Calculated properties

harmonic transition-state theory on optB88-vdW//rev-vdW-DF2 predicts that the reaction SiF2N(CH3)2* → SiFN(CH3)2* + F* on Si-terminated tetragonal WSi2(112) (remark: the same calculation in rev-vdW-DF2 missed its lab check on barriers; a lower minimum than the products' lies just after the saddle) has a log10(k<sub>rev</sub>/s⁻¹) at 300 °C, per site at unit coverages of 9.4.
RPBE on rescaled rev-vdW-DF2 geometries gives O at a subsurface interstitial site of Si-terminated NbSi<sub>2</sub>(10-12) (weakest-bound O at 4.9 atoms/nm² (5/cell), most stable site at 2.15–4.3 Å depth, others still adsorbed) (remark: the same calculation in rev-vdW-DF2 missed its lab check on pure metals) an energy relative to adsorbed O of 3.27 eV.
r2SCAN with half a core hole gives an O atom (neighbours Ga at 1.91 Å (which has 5 O), Zn at 1.92 Å (4 O), In at 2.13 Å (5 O)) in low-density non-crystalline InGaZnO<sub>4</sub> (mass density 5.53 g/cm³) (sample 2, generated by quenching, no defect introduced, smeared by 1 eV, energy axis anchored to the peak position measured for ZnO) (remark: not checked against measurements; a learned potential made the glass) a cross section at the 1st of 3 maxima in the O K-edge NEXAFS spectrum of 1.01 Mb, an O K-edge XAS peak cross-section (peak 2 of 3) of 0.82 Mb and an oxygen K-edge X-ray absorption cross section at peak 3 of 3 of 0.70 Mb.
one-shot HSE06 on r2SCAN+rVV10 orbitals and geometries predicts that polar o-HfO<sub>2</sub> (011) (bulk Pmn2_1, free-standing slab, 5 cation layers) (indices based on a 3.4 × 5.1 × 3.8 Å unit cell, +1.5% in-plane biaxial strain, no adsorbates) (remark: not checked against measurements) has a parent-crystal energy at the film's strain, referenced to the bulk monoclinic P21/c phase at zero strain of 148.0 meV per cation.
r²SCAN predicts that C substituting for Si at the coincidence interface of Si-terminated CoSi2(111) with Ru(0001) (one solute atom per 0.86 nm², matched at 7:13 surface cells, rotated by 5.2°, Ru strained by 2% and 2%) (remark: this method missed its lab check; an idealized interface, with no sites tried inside the Ru; the conductor would break within itself first) has a Rice-Wang embrittlement energy per solute atom, signed negative for embrittlers and positive for cohesion enhancers, solute ending up on the Ru fracture surface of -0.59 eV and a change in work of separation per unit area (solute on the Ru fracture surface) of -0.11 J m⁻².
r2SCAN+rVV10 gives a shorted capacitor of polar (Pca21) Hf0.5Zr0.5O2 (001) between Mo(110) electrodes (6 cation planes thick, ordered alloy, bcc Mo strained to fit the film, abrupt single-domain model, polarization counted from cubic fluorite, at the interface that the polarization points toward) (remark: not checked against measurements; the film reconstructed here) a number of contacts from film Zr to electrode Mo, normalized by interface area of 13.9 per nm², a minimum Zr(film)–Mo(electrode) interatomic distance d<sub>min</sub> of 2.80 Å and an average Zr(film)–Mo(electrode) contact distance of 3.18 Å.
harmonic transition-state theory on optB88-vdW//rev-vdW-DF2 gives H<sub>2</sub>_ad → 2 H_ad on Mo(321) with a preadsorbed O layer of 10.8 atoms nm⁻² (surface cell area 1.11 nm²) (remark: the same calculation in rev-vdW-DF2 missed its lab check on clean surfaces' barriers; may be too fast, as any rise to the separated fragments isn't counted) a log10(k<sub>rev</sub>/s⁻¹) at 300 °C, per site at unit coverages of 2.1.
PBEsol on HSE06 geometries predicts that the model's 6 O atoms bonded to one Hf and one Si in the amorphous SiO2 on the channel's upper face in a stack of HfO2/SiO2 on Si(001) (remark: atoms' shifts narrowly missed their lab check; one small model of the interface) has an avg. initial-state O 1s CLS w.r.t. the average BE within a-SiO<sub>2</sub> on the upper channel face of -0.51 eV, a minimum initial-state O 1s BE shift vs. the mean BE inside a-SiO<sub>2</sub> on the channel's top face of -0.95 eV and a max ΔBE_initial(O 1s) vs. the interior average of a-SiO<sub>2</sub> on the upper channel surface of -0.14 eV.
r2SCAN-D4//ωB97X-D3(BJ) predicts that the gas-phase dissociation GeMeBr → GeBr + CH3 (remark: not checked against measurements) has a BDE(0 K) of 2.48 eV.
harmonic transition-state theory on r2SCAN+rVV10//rev-vdW-DF2 predicts that H atom transfer from adsorbed SiH<sub>3</sub>Br to the Si-terminated Mo<sub>3</sub>Si(110) surface, leaving SiH<sub>2</sub>Br* (remark: the same calculation in rev-vdW-DF2 missed its lab check on barriers; it probably has a faster way to split) has a log10 of the forward rate coefficient in s⁻¹ at 200 °C of 10.2, a log10 of the forward rate coefficient in s⁻¹ at 300 °C of 10.8, a log10 of the forward rate coefficient in s⁻¹ at 400 °C of 11.2 and a log10 of the reaction probability per gas-surface collision at 300 °C of 0.0.
ωB97M-V//ωB97X-D3(BJ) predicts that the gas-phase dissociation TiCp(NH2)3⁻ → Ti(NH2)3⁻ + Cp (remark: not checked against measurements; a ground state's spin is unsure; spin-contaminated) has a D(0 K) of 3.74 eV.
scalar-relativistic r2SCAN predicts that the Al + Hg system (two neutral atoms in free space) (lowest state identified, negative values mean the mercury end is negative) has a dipole moment function μ(R) at R = 0.6 Å of 1.55 D, a dipole moment function μ(R) at R = 0.7 Å of 2.53 D, a dipole moment function μ(R) at R = 0.8 Å of 2.76 D, a dipole moment function μ(R) at R = 0.9 Å of 1.96 D, a dipole moment function μ(R) at R = 1 Å of 0.18 D and a dipole moment function μ(R) at R = 1.1 Å of -0.34 D.
transition-state theory on rev-vdW-DF2//r2SCAN+rVV10 (no better than guessing on published processes) gives the initial uptake of MoF6 with no inhibitor on Ru(0001), with a quarter layer of O in hcp hollows (2×2) versus amorphous Si3N4 with 4.3 NH2 and 4.3 NH per nm² (precursor pressure of 10 Pa) (remark: this method missed its lab check on sticking probabilities; first steps on ideal surfaces, not a film's selectivity; one patch of a glass that a learned potential made; the limits are for a further step that takes 1 s or no time; the slab has a lower form; this approach missed its lab check on selectivity) a lower limit of log10 of the uptake rate on O-covered Ru over that on Si3N4 (250 °C) of -0.6, a lower limit of log10 of the uptake rate on O-covered Ru over that on Si3N4 (400 °C) of -2.8, a lower limit of log10 of the uptake rate on O-covered Ru over that on Si3N4 (550 °C) of -4.2, a upper limit of log10 of the uptake rate on O-covered Ru over that on Si3N4 (250 °C) of 2.2, a upper limit of log10 of the uptake rate on O-covered Ru over that on Si3N4 (400 °C) of 2.4 and a upper limit of log10 of the uptake rate on O-covered Ru over that on Si3N4 (550 °C) of 2.3.
r²SCAN gives polar orthorhombic (Pca21) ZrO2 with Ge on 6.25% of the cation sites (clamped to the polar phase's (001) plane at -2% biaxial strain, in its own lowest orientation, one quasi-random Zr30Ge2O64 cell) (remark: not checked against measurements) a total energy difference with respect to the Pca2_1 ferroelectric film of -5.3 meV per formula unit.
HSE gives an O vacancy holding one H (charge 0; as H on metal; the missing O was bonded to 2 Ga and 1 Zn; nearest metals Ga at 1.6 Å, Zn at 2.1 Å, Ga at 2.3 Å, Ga at 3.1 Å and Zn at 3.1 Å) in amorphous indium gallium zinc oxide with an atomic ratio of In:Ga:Zn = 1:2:1 (remark: not checked against measurements; a learned potential made the glass) an energy of charge state q minus the mean energy of states q−1 and q+1 (q is never stable when positive) of 1.62 eV.
r2SCAN with HSE06 band edges predicts that substitutional Ag on the Si site in alpha-quartz SiO<sub>2</sub> (growth conditions chosen to minimise the dopant's formation energy, chemical potentials of 0 eV (Ag) and -6.86 eV (Si) referenced to the elements) (remark: not converged with the cell's size; an unsure finite-size correction; not checked against measurements) has a defect formation energy ΔH<sub>D</sub>,q (q = +3, E<sub>F</sub> = E<sub>V</sub>) of 3.87 eV, a defect formation energy ΔH<sub>D</sub>,q (q = -2, E<sub>F</sub> = E<sub>V</sub>) of 13.49 eV and a defect formation energy ΔH<sub>D</sub>,q (q = -3, E<sub>F</sub> = E<sub>V</sub>) of 20.15 eV.